Computed values

Ag segregated to the Σ11 (113)[1-10] symmetric tilt GB in face-centred cubic Cu, 1.18 at/nm² of solute
functional: PBEsol
remark: the same calculation in r2SCAN missed its lab check
segregation energy at the most stable site, relative to the most stable site in bulk Cu (negative = bound): -0.25 eV